{"compound": "monoclinic HfO2", "system": "Zr substituting for Hf, spin magnetic moments of 0 and 1 μB in charge states 0 and -1, respectively", "method": "r²SCAN", "remark": "one charge would lose its carrier to a band; from an extrapolated curve; such barriers missed their lab check, and real ones can be far lower", "classical electron capture barrier at charge 0 from the configuration coordinate diagram [eV]": 0.19, "electron capture barrier from Marcus theory (initial charge state 0) [eV]": 0.20}
{"compound": "β-Ga2O3", "space_group": "C2/m", "system": "vacancy of Ga, on the Ga site with 4 O neighbours at a mean 1.84 Å, net spin 2 μB at charge -1 and 1 μB at charge -2, in a metastable form at charge -1", "method": "HSE06", "remark": "one charge is never the lowest (negative U); the carrier changes its orbital on the way; from an extrapolated curve; such barriers missed their lab check, and real ones can be far lower", "classical electron capture barrier at charge -1 from the configuration coordinate diagram [eV]": 0.30}
{"compound": "4H-CSi", "system": "In substituting for Si, Si_h site, net magnetic moment 1 μB when the charge is 0 and 0 μB when it is -1", "method": "HSE06", "remark": "from an extrapolated curve; such barriers missed their lab check, and real ones can be far lower", "hole capture barrier E_b (classical, CCD, initial charge state q = -1) [eV]": 0.04}
{"compound": "β-N4Si3", "system": "Si-on-N antisite defect, nitrogen site having 3 silicon neighbours, mean distance 1.74 Å, excess of spin-up over spin-down worth 1 μB at charge 0 and 0 μB at charge -1, charge 0 relaxed to a metastable form", "method": "r²SCAN", "remark": "one charge is never the lowest (negative U); such barriers missed their lab check, and real ones can be far lower", "classical electron capture barrier at charge 0 from the configuration coordinate diagram [eV]": 1.29, "electron capture barrier from Marcus theory (initial charge state 0) [eV]": 1.02, "hole capture barrier from Marcus theory (initial charge state -1) [eV]": 0.17}
{"compound": "Si", "system": "C–Zn complex (C_Si–Zn_Si), spin magnetic moments of 2 and 1 μB in charge states 0 and -1, respectively", "method": "r²SCAN", "remark": "the spin is unsure; depends on the cell's size; from an extrapolated curve; such barriers missed their lab check, and real ones can be far lower", "classical electron capture barrier at charge 0 from the configuration coordinate diagram [eV]": 1.20, "electron capture barrier from Marcus theory (initial charge state 0) [eV]": 1.05, "hole capture barrier E_b (classical, CCD, initial charge state q = -1) [eV]": 0.08, "hole capture barrier from Marcus theory (initial charge state -1) [eV]": 0.04}
{"compound": "α-quartz O2Si", "space_group": "P3221, no. 154", "system": "Si self-interstitial, spin-polarized, total moment 0 μB at charge state +2 and 1 μB at charge state +1, not the lowest-energy structure but a metastable one at charge state +1", "method": "r²SCAN", "remark": "one vibration describes it poorly; from an extrapolated curve; such barriers missed their lab check, and real ones can be far lower", "classical electron capture barrier at charge +2 from the configuration coordinate diagram [eV]": 0.30}
{"compound": "GaN", "system": "Sc–vacancy complex (Sc_Ga–V_N), spin magnetic moments of 1 and 0 μB in charge states +2 and +1, respectively", "method": "DD-r²SCAN", "remark": "such barriers missed their lab check, and real ones can be far lower", "classical electron capture barrier at charge +2 from the configuration coordinate diagram [eV]": 1.37, "electron capture barrier from Marcus theory (initial charge state +2) [eV]": 1.40, "hole capture barrier E_b (classical, CCD, initial charge state q = +1) [eV]": 0.01, "hole capture barrier from Marcus theory (initial charge state +1) [eV]": 0.01}
{"compound": "zinc-blende Si0.5Ge0.5", "space_group": "F-43m, no. 216", "system": "Mn substituting for Si, ordered compound, not a random alloy, M_tot(q = 0) = 3 μB, M_tot(q = -1) = 4 μB", "method": "DD-r²SCAN", "remark": "may be a broken-symmetry spin state; from an extrapolated curve; such barriers missed their lab check, and real ones can be far lower", "classical electron capture barrier at charge 0 from the configuration coordinate diagram [eV]": 1.34}
{"compound": "α-Al2O3", "system": "Co interstitial, spin magnetic moments of 1 and 0 μB in charge states 0 and -1, respectively", "method": "DD-r²SCAN", "remark": "one charge is never the lowest (negative U); a lower electronic state was found; one vibration describes it poorly; such barriers missed their lab check, and real ones can be far lower", "classical electron capture barrier at charge 0 from the configuration coordinate diagram [eV]": 0.72, "electron capture barrier from Marcus theory (initial charge state 0) [eV]": 0.12}
{"compound": "monoclinic GaInO4Zn", "space_group": "P2/m, no. 10", "system": "N–vacancy complex (N_O–V_O), ordered-cation model, O site with local environment Ga×2, Zn×2, mean 1.99 Å, and O site with local environment Ga×2, Zn×2, mean 1.99 Å, N↑ − N↓ equivalent to 1 μB at q = +2 and 0 μB at q = +1, q = +2 not in its lowest-energy configuration but a metastable one", "method": "HISS", "remark": "the pair isn't bound at some charges; such barriers missed their lab check, and real ones can be far lower", "classical electron capture barrier at charge +2 from the configuration coordinate diagram [eV]": 0.47, "electron capture barrier from Marcus theory (initial charge state +2) [eV]": 0.59, "hole capture barrier E_b (classical, CCD, initial charge state q = +1) [eV]": 0.00, "hole capture barrier from Marcus theory (initial charge state +1) [eV]": 0.00}
{"compound": "monoclinic ZrO2", "space_group": "P21/c", "system": "Rh on Zr's site, net spin 0 μB at charge -1 and 1 μB at charge -2", "method": "r²SCAN", "remark": "one charge is never the lowest (negative U); the carrier changes its orbital on the way; the host also self-traps holes; such barriers missed their lab check, and real ones can be far lower", "hole capture barrier E_b (classical, CCD, initial charge state q = -2) [eV]": 1.12, "hole capture barrier from Marcus theory (initial charge state -2) [eV]": 1.08}